the gas-phase EI fragmentation pathway IrCl(CO)3 + e⁻ → Ir(CO)3 + Cl⁺ + 2e⁻ was studied in B2GP-PLYP-D3(BJ)//ωB97X-D3(BJ) (remark: not checked against measurements), where its thermodynamic threshold energy at 0 K equals 16.86 eV.
Within CCSD(T)//ωB97X-D3(BJ), the gas-phase dissociative electron attachment e⁻ + BH(AsH3) → B(AsH3) + H⁻ (remark: not checked against measurements; a ground state's spin is unsure; a species has a lower, rearranged form; the neutral has a lower form) is found to have a thermodynamic threshold energy at 0 K of 2.77 eV.
the gas-phase dissociative electron attachment e⁻ + CoCp(CO)(PH3) → Co(CO)(PH3) + Cp⁻ was studied in PBE0-D3(BJ)//ωB97X-D3(BJ) (remark: not checked against measurements), where its thermodynamic threshold energy at 0 K equals 1.52 eV.
the gas-phase dissociative ionization e⁻ + IrCp2 → IrCp + Cp⁺ + 2 e⁻ was studied in r2SCAN-D4//ωB97X-D3(BJ) (remark: not checked against measurements), where its thermodynamic threshold energy at 0 K equals 12.62 eV.
the gas-phase DI channel e⁻ + BHFCl → 2e⁻ + BHCl⁺ + F was studied in PBE0-D3(BJ)//ωB97X-D3(BJ) (remark: not checked against measurements), where its thermodynamic threshold energy at 0 K equals 14.75 eV.
Within B2GP-PLYP-D3(BJ)//ωB97X-D3(BJ), the gas-phase dissociative ionization e⁻ + PtI → Pt + I⁺ + 2 e⁻ (remark: not checked against measurements; includes a large, rough spin-orbit shift; a ground state's spin is unsure) is found to have a thermodynamic threshold energy at 0 K of 12.81 eV.
the gas-phase dissociative ionization e⁻ + BH(NEt2) → B(NEt2) + H⁺ + 2 e⁻ was studied in ωB97M-V//ωB97X-D3(BJ) (remark: not checked against measurements), where its thermodynamic threshold energy at 0 K equals 16.30 eV.
the gas-phase dissociative ionization e⁻ + Ti(NCO)(OMe)3 → Ti(OMe)3 + NCO⁺ + 2 e⁻ was studied in ωB97M-V//ωB97X-D3(BJ) (remark: not checked against measurements), where its thermodynamic threshold energy at 0 K equals 15.88 eV.
Within r2SCAN-D4//ωB97X-D3(BJ), the gas-phase dissociative ionization e⁻ + ZrCl4(thf) → ZrCl4 + THF⁺ + 2 e⁻ (thf: tetrahydrofuran) (remark: not checked against measurements) is found to have a thermodynamic threshold energy at 0 K of 9.81 eV.
the gas-phase dissociative ionization e⁻ + Ir(MeCp)(CO) → Ir(CO)⁺ + MeCp + 2 e⁻ was studied in B2GP-PLYP-D3(BJ)//ωB97X-D3(BJ) (remark: not checked against measurements; a ground state's spin is unsure), where its thermodynamic threshold energy at 0 K equals 12.03 eV.
the electron-attachment-induced fragmentation of vapor-phase GeBr3I into GeBr2I⁻ and neutral Br was studied in PBE0-D3(BJ)//ωB97X-D3(BJ) (remark: not checked against measurements), where its thermodynamic threshold energy at 0 K equals -0.74 eV.
Within ωB97M-V//ωB97X-D3(BJ), the gas-phase ion-pair formation e⁻ + GaClBr → GaCl⁺ + Br⁻ + e⁻ (remark: not checked against measurements) is found to have a thermodynamic threshold energy at 0 K of 8.06 eV.
the electron-attachment-induced fragmentation of vapor-phase ReS2 into ReS⁻ and neutral S was studied in r2SCAN-D4//ωB97X-D3(BJ) (remark: not checked against measurements), where its thermodynamic threshold energy at 0 K equals 3.49 eV.
Within PBE0-D3(BJ)//ωB97X-D3(BJ), the gas-phase ion-pair formation e⁻ + BaMe → Ba⁺ + CH3⁻ + e⁻ (remark: not checked against measurements) is found to have a thermodynamic threshold energy at 0 K of 7.12 eV.
Within ωB97M-V//ωB97X-D3(BJ), the gas-phase dissociative ionization e⁻ + GaMe2(OEt) → GaMe2 + OEt⁺ (rearranged) + 2 e⁻ (remark: not checked against measurements) is found to have a thermodynamic threshold energy at 0 K of 10.28 eV.
Within ωB97M-V//ωB97X-D3(BJ), ion-pair production in the gas phase (e + PtOCl → PtCl⁺ + O⁻ + e) (remark: not checked against measurements; unsure, as CCSD(T) disagrees; a ground state's spin is unsure; spin-contaminated) is found to have a thermodynamic threshold energy at 0 K of 11.70 eV.
Within CCSD(T)//ωB97X-D3(BJ), the gas-phase dissociative electron attachment e⁻ + Co(NMe2) → Co⁻ + NMe2 (remark: not checked against measurements; a ground state's spin is unsure) is found to have a thermodynamic threshold energy at 0 K of 1.56 eV.
the gas-phase dissociative electron attachment e⁻ + SiF4(NHMe2) → SiF3(NHMe2)⁻ (as loosely held pieces) + F was studied in B2GP-PLYP-D3(BJ)//ωB97X-D3(BJ) (remark: not checked against measurements), where its thermodynamic threshold energy at 0 K equals 4.80 eV.
the gas-phase dissociative electron attachment e⁻ + SiI2 → SiI⁻ + I was studied in CCSD(T)//ωB97X-D3(BJ) (remark: not checked against measurements), where its thermodynamic threshold energy at 0 K equals 1.23 eV.
Within PBE0-D3(BJ)//ωB97X-D3(BJ), the gas-phase DI channel e⁻ + (CF3)2CO → 2e⁻ + CF3C(O)CF2⁺ + F (parent molecule: hexafluoroacetone) is found to have a thermodynamic threshold energy at 0 K of 14.18 eV.
the gas-phase dissociative ionization e⁻ + InMe(OH)2 → In(OH)2⁺ + CH3 + 2 e⁻ was studied in B2GP-PLYP-D3(BJ)//ωB97X-D3(BJ) (remark: not checked against measurements), where its thermodynamic threshold energy at 0 K equals 10.31 eV.
Within r2SCAN-D4//ωB97X-D3(BJ), ion-pair production in the gas phase (e + IrH2F2 → IrHF2⁺ + H⁻ + e) (remark: not checked against measurements) is found to have a thermodynamic threshold energy at 0 K of 12.07 eV.
the gas-phase EI fragmentation pathway SnHI2 + e⁻ → SnHI + I⁺ + 2e⁻ was studied in CCSD(T)//ωB97X-D3(BJ) (remark: not checked against measurements), where its thermodynamic threshold energy at 0 K equals 11.54 eV.
Within PBE0-D3(BJ)//ωB97X-D3(BJ), the gas-phase dissociative ionization e⁻ + AlMe2(OtBu) → AlMe2 + OtBu⁺ (rearranged) + 2 e⁻ (remark: not checked against measurements) is found to have a thermodynamic threshold energy at 0 K of 10.71 eV.